According to DD-PBE0 on HSE06 geometries, a pair made of a Sn substitutional on Ga and a Ca substitutional on Ga in GaN (charge +1, spin 1/2, about C1 symmetry, nucleus: Ca with 5 N at 2.19 to 2.96 Å, part of the defect, 2.24 Å from the atom with the most spin) (remark: the isotropic part lacks core polarization) has an a_iso for calcium-43 of -8.89 MHz and an anisotropic ⁴³Ca hyperfine constant b (A∥ = a + 2b) of -7.24 MHz.

At the PBEsol on HSE06 geometries level, Ca on Al's site next to Ge on Al's site in α-Al2O3 (R-3c) (charge -1, spin 1/2, about C3 symmetry, nucleus: Ca with 6 O at 2.07 to 2.29 Å, part of the defect, 2.88 Å from the atom with the most spin) (remark: this charge is never the stable one; the isotropic part lacks core polarization) shows an a_iso for calcium-43 of 0.73 MHz and an anisotropic ⁴³Ca hyperfine constant b (A∥ = a + 2b) of -0.11 MHz.

At the r2SCAN on HSE06 geometries level, a pair made of a H interstitial and a Ca substitutional on Hf in monoclinic HfO2 (charge 0, spin 1/2, about C1 symmetry, nucleus: Ca with 1 H at 2.18 Å and 7 O at 2.21 to 2.48 Å, part of the defect, 2.48 Å from the atom with the most spin) (remark: this charge is never the stable one; the isotropic part lacks core polarization) shows an a_iso for calcium-43 of 0.14 MHz and an anisotropic ⁴³Ca hyperfine constant b (A∥ = a + 2b) of -1.23 MHz.

According to DD-PBE0 on HSE06 geometries, Ca on Al's site next to Ca on Al's site in wurtzite AlN (P63mc) (charge -1, spin 1/2, about Cs symmetry, nucleus: Ca with 4 N at 2.18 to 2.24 Å, part of the defect, 2.21 Å from the atom with the most spin) (remark: the isotropic part lacks core polarization) has an a_iso for calcium-43 of -10.6 MHz and an anisotropic ⁴³Ca hyperfine constant b (A∥ = a + 2b) of -6.36 MHz.

At the HSE06 level, a pair made of a Ti substitutional on Ga and a Ca substitutional on Ga in beta-Ga2O3 (C2/m) (charge +1, spin 1/2, on the Ga site with 6 O at a mean 2.00 Å and the Ga site with 6 O at a mean 2.00 Å, about C1 symmetry, nucleus: Ca with 6 O at 2.14 to 2.30 Å, part of the defect, 2.3 Å from the atom with the most spin) (remark: the isotropic part lacks core polarization) shows an a_iso for calcium-43 of 2.31 MHz and an anisotropic ⁴³Ca hyperfine constant b (A∥ = a + 2b) of -0.44 MHz.